the third intermediate in the aqueous cleavage of the Si-O bond of SiF3-OB(OH)2 (a cluster model of borosilicate glass) by F⁻ (3 further explicit waters, etchant at 1 mol/L, associative path; at this point: adduct) was studied in B3LYP-D4/C-PCM, where its Si-O bond distance (bond to the leaving group) equals 2.040 angstrom.
Within LAK on r²SCAN geometries, a Ga atom (neighbours O at 1.81, 1.82, 1.85 and 1.91 Å; nearest metal Ga at 3.17 Å; 2.41 Å from the defect) at interstitial H (charge +1; as a hydroxyl; nearest metals Ga at 2.3 Å, Ga at 2.4 Å, Ga at 2.5 Å, In at 3.1 Å and In at 3.2 Å) in amorphous InGaO_x (In/Ga = 1/5) (remark: such values missed their lab check; a learned potential made the glass) is found to have a ⁷¹Ga C_Q of 15.0 MHz and an electric-field-gradient (EFG) asymmetry η of 0.24.
Within HISS, Zr-site Ru (Ru_Zr) in monoclinic zirconia [P21/c] (spin magnetic moments of 2 and 1 μB in charge states 0 and -1, respectively) is found to have a configuration coordinate displacement ΔQ for the 0/-1 transition of 1.42 amu^½ Å and a maximum atomic displacement between charge states 0 and -1 of 0.14 angstrom.
Al-site P (P_Al) in sapphire (alumina) (spin magnetic moments of 1 and 0 μB in charge states -1 and -2, respectively) was studied in HSE06 (remark: such values missed their lab check), where its relaxation energy in charge state -1, from the equilibrium geometry of charge state -2 equals 1.85 eV, its Huang–Rhys factor in charge state -1, starting from the geometry of charge state -2 equals 37, its effective mode energy in charge state -1, one-dimensional -1/-2 configuration coordinate equals 44 meV, its relaxation energy in charge state -2, from the equilibrium geometry of charge state -1 equals 1.67 eV, its Huang–Rhys factor in charge state -2, starting from the geometry of charge state -1 equals 34 and its effective mode energy in charge state -2, one-dimensional -1/-2 configuration coordinate equals 42 meV.
Within LDA, polar orthorhombic (Pca21) Hf0.5Zr0.5O2 with Ca on 3.12% of the cation sites and compensating vacancies on 1.56% of the O sites (lattice-matched to the polar phase's (001) plane under -2% biaxial strain, own minimum-energy orientation, cation disorder from a single Zr16Hf15CaO63 SQS) (remark: not checked against measurements) is found to have an energy relative to the polar orthorhombic Pca2_1 film of -25.4 meV per formula unit.
interstitial H near the a-HfO2/a-SiO2 interface (host a-HfO2, depth from interface 1: 3.8 Å, bonded neighbors: 1 O at q = +1, 3 Hf at q = -1) was studied in HSE06 (remark: one site in one model; one charge is only metastable; this method missed its lab check), where its (+1/0) charge transition level above the VBM of amorphous HfO2 equals 6.04 eV, its (+1/0) charge transition level below the CBM of amorphous HfO2 equals -0.48 eV, its (+1/0) charge transition level above the VBM of amorphous SiO2 equals 6.81 eV and its (+1/0) charge transition level below the CBM of amorphous SiO2 equals 0.66 eV.
Within optB88-vdW//rev-vdW-DF2, Si2 adsorbed on Si-terminated PtSi(011) (axes b < a < c) (remark: the same calculation in rev-vdW-DF2 missed its lab check) is found to have a formation energy relative to SiH4(g) and H2(g) of 0.01 eV.
Mg3Ni2Ga [Fd-3m] (after r2SCAN structural relaxation) was studied in r²SCAN + spin-orbit coupling, where its product of bulk resistivity and electron mean free path, ρ₀λ, for constant mean free path equals 15.1 ×10⁻¹⁶ Ω m².